DFT results

AlGa$_{2}$AsSe$_{3}$ (space group Cm, No. 8) was studied in PBEsol, where its formation energy equals -0.6 eV/atom. V2MoCrN4 (space group P-6m2, hexagonal) was studied in r²SCAN+rVV10, where its cell volume per atom equals 9 Å³ per atom. C$_{4}$H$_{12}$Cl$_{2}$CoN$_{20}$ (space group P4nc, No. 104) (P = 16 GPa) was studied in HSE06 (remark: doubtful), where its hole effective mass (harmonic mean over directions) equals 0.921 mₑ. Pb$_{7}$La$_{3}$ (space group Cmmm, No. 65) was studied in r2SCAN, where its formation energy equals -0.6 eV/atom. Within PBEsol, AlNi$_{6}$Cr (space group P4/mmm, No. 123) (in the unit cell of CrNi$_{6}$Sn) (remark: doubtful: a control may not isolate what it is meant to, or may not be quite as described) is found to have a largest atomic spin magnetic moment of 1.605 Bohr magnetons. Within PBEsol, CrNiSb$_{2}$ (space group P6$_{3}$/mmc, No. 194) (remark: not the ground state) is found to have a lowest Γ-point phonon frequency excluding acoustic modes (imaginary reported as negative) of 69.26 cm^-1. Within HSE06, Ca2ZnAsSb (space group Cmc21) is found to have a formation energy of -1.0 eV/atom. Within r2SCAN, SrCF (space group C2/m, No. 12) (biaxial ε$_{∥}$ = -4.5%, (001) plane) is found to have an electron effective mass of 0.86 mₑ. When CdSc2S4 (Fd-3m) is measured, the band gap is 2.3 eV (spinel). spinel CdSc$_{2}$S$_{4}$ was studied in PBEsol, where its computed band gap E$_{g}$ equals 0.8 eV. In the lab, SrF2 (Fm-3m) shows a refractive index of 1.44. Ni2In-type SrF$_{2}$ was studied in PBEsol, where its photon energy at which the absorption coefficient reaches 10 μm⁻¹ equals 7.553 eV, its reflectance R at λ = 589 nm equals 5.758 %, its refractive index n (λ = 589 nm) equals 1.631, its extinction coefficient κ (λ = 589 nm) equals 0.000, its refractive index n (λ = 193 nm) equals 1.857 and its extinction coefficient κ (λ = 193 nm) equals 0.015. ordered Mg$_{0.5}$Zn$_{0.5}$O (space group Cm, No. 8) (biaxial ε$_{∥}$ = -1.6%, (001) plane) was studied in r2SCAN, where its longest Zn–neighbour distance in the first coordination sphere equals 1.991 Å and its out-of-plane strain normal to (001) equals 1.691 %. Within PET-OMat-S (machine-learned potential), Co2Ir6Ni (space group Fmmm) is found to have a G$_{VRH}$ of 167.8 GPa, a Young's modulus (Voigt–Reuss–Hill average) of 416.5 GPa, a Poisson's ratio from the Hill-averaged bulk and shear moduli of 0.241, a longitudinal wave speed c$_{L}$ in a polycrystal of 5.173 km s⁻¹, a speed of sound (shear waves, polycrystal) of 3.023 km s⁻¹ and a Debye temperature derived from elastic moduli of 420.6 K.